Task: estimate the HSE06 result for Zr3Pt2NiGe3 in P3m1.
Answer: calculated lowest direct band-gap energy E_dir 1.805 eV and m_h* (harmonic average over directions) 0.425 m0

Q: What does HSE06 give for Al3Sc2In2N7 in I4/mmm ((001) plane strained biaxially by +1.5%, remaining dimensions unchanged)?
A: The calculated lowest direct band-gap energy E_dir is 1.924 eV.

Q: What does rev-vdW-DF2 give for CF5NS2 in P-1 (biaxially strained by -1% in the (100) plane)?
A: The calculated lowest direct band-gap energy E_dir is 2.752 eV.

Task: estimate the GW (G0W0 from r2SCAN) result for Mg2SnGe2O8 in C2/m.
Answer: calculated lowest direct band-gap energy E_dir 5.645 eV